Simulation summary

We ran finite-field PBEsol on those unreacted O-H bonds that were held in place (5 per cell) around the step O-HfCl2(OH)* + H2O → O-HfCl(OH)2* + HCl (earlier: HfCl4 binds at O-H and loses Cl as HCl, then H2O replaces the grafted group's Cl with OH, releasing HCl) on OH-terminated α-cristobalite SiO₂(101) with 4.9 single Si-OH groups per nm² (cell area 1.6 nm²) (remark: not checked against measurements; each bond is taken as a local mode) and found that its total IR intensity of their stretching modes before the reaction step (electric field normal to the surface) is 211 km/mol. When a pair made of a Ti dopant on a Hf site and a Mg dopant on a Hf site (TiHf–MgHf) in HfO₂ (No. 29) (charge -1, spin 1/2, about C1 symmetry, nucleus: O with 1 Mg at 2.08 Å and 2 Hf at 2.24 to 2.25 Å, with the most spin) is calculated with DD-PBE0 on HSE06 geometries (remark: this charge is never the stable one; the electron may be partly the host's own), the a_iso(¹⁷O) is -44.6 MHz, the anisotropic part b of the ¹⁷O hyperfine interaction (A∥ = a_iso + 2b) is -124 MHz, the ¹⁷O quadrupolar coupling constant C_Q is -14.1 MHz and the N↑ − N↓ in the atom's Voronoi cell is 0.827 electrons. We ran HSE06 ΔSCF on r²SCAN+rVV10 geometries on a Ti atom (bonded to 4 I, and to O of the surface) of intact adsorbed TiI4 on Si(100)-2×1 surface saturated with H–Si–Si–OH dimers, all oriented the same way within a row (adsorbed at a surface density of 0.85 × 10¹⁴ per cm²) (remark: not checked against measurements; the surface is metastable, as it has a lower form; less sure, as electrons probably drifted into a level that the hole pulls down; less sure for a transition metal in a compound) and found that its core-level Ti 2p3/2 binding-energy shift (relative to Ti bonded to 4 I in gaseous titanium tetraiodide) is -2.02 eV.